PBEsol on HSE06 geometries run on w-AlN, S–S defect pair (S_N–S_N), charge -1, spin 1/2, about Cs symmetry, nucleus: Al with 3 N at 1.89 to 1.90 Å and 1 S at 2.25 Å, with the most spin (remark: the isotropic part lacks core polarization) finished: a_iso(²⁷Al) = 246 MHz, b(²⁷Al) = (A∥ − A_iso)/2 = 27.2 MHz
r2SCAN on HSE06 geometries run on alpha-Al2O3, O–La defect pair (O_i–La_Al), charge -1, spin 1/2, about C1 symmetry, nucleus: Al with 6 O at 1.82 to 2.18 Å, 1.85 Å from the atom with the most spin (remark: this charge is never the stable one; the isotropic part lacks core polarization) finished: a_iso(²⁷Al) = -12.1 MHz, b(²⁷Al) = (A∥ − A_iso)/2 = 0.74 MHz